Q: What does B3LYP-D4/C-PCM with no outer waters give for the aqueous [Zr(C$_{7}$H$_{3}$NO$_{4}$)(OH)$_{2}$(H$_{2}$O)$_{2}$] complex (pentagonal bipyramidal, singlet, ligand bound by 2 carboxyl O and 1 ring N; ligand, in any protonation state: dipicolinate)?
A: The maximum Zr–O(water) bond length is 2.337 Å.